crystal & functional & work of separation W_sep [J m⁻²] & minimum interfacial distance [Å] & interface dipole Δ [eV] \\
\hline
tetragonal PbTiO3(100) on top of SrCN2(01-12) & r²SCAN+rVV10 & 1.43 & 2.10 & 0.975 \\
YScO3(100) on top of CuGaSe2(110) & r²SCAN+rVV10 & 1.13 & 1.88 & -1.26 \\